Computed values

When the recoil ejection of SiH from the surface of Si(111), with one H on each top Si atom, then modified (added H: 1.7 per nm²) (kick along the outward normal to the group SiH as a whole, which has 3 Si-Si bonds to the surface and whose Si lies 1.50 Å below the highest atom, 1.15 nm² cell at 0 K, one trajectory after a recoil of 9.896 eV) is calculated with r2SCAN molecular dynamics, the outward normal displacement Δz of SiH at 6.73 fs is 0.54 Å, the outward normal displacement Δz of SiH at 13.92 fs is 1.06 Å, the outward normal displacement Δz of SiH at 22.43 fs is 1.58 Å, the outward normal displacement Δz of SiH at 33.52 fs is 2.08 Å, the outward normal displacement Δz of SiH at 47.79 fs is 2.51 Å and the outward normal displacement Δz of SiH at 70.28 fs is 3.01 Å.